Simulation summary

With hybrid DFT (HSE06), we obtain for In3Ga2As5 (R3m) a computed least direct gap of 0.41 eV and a computed band gap with spin-orbit coupling of 0.29 eV. With hybrid DFT (HSE06), we obtain for Cu1 K1 Li1 S4 Ta1 (Ama2, No. 40) a computed least direct gap of 3.21 eV. With DFT (PBEsol), we obtain for Al1 Ni1 Y1 (Pnma, No. 62) a shear modulus of 38 GPa and a Young's modulus of 101 GPa. With DFT (r2SCAN), we obtain for a (210)-oriented Pd6 Sb1 Si1 surface (Pmc2_1, No. 26) a work function of 4.66 eV. With DFT (PBEsol), we obtain for Co1 Ir1 Ni2 Pt4 Rh2 (P4mm, No. 99) a shear modulus of 135 GPa and a Young's modulus of 347 GPa. Calculations on Bi3 Na2 Rb1 S3 Te3 (C2/m, No. 12) with r2SCAN+rVV10 yield a formation energy of -0.72 eV per atom. Calculations on B3 Ca3 O14 Si2 Ta1 (P321, No. 150) with DFT (r2SCAN) yield a volume of 10.4 Å³ per atom. Calculations on RbKBi(BO3)(CO3) (R-3m) with r2SCAN+rVV10 yield an electron effective mass of 0.63 electron masses.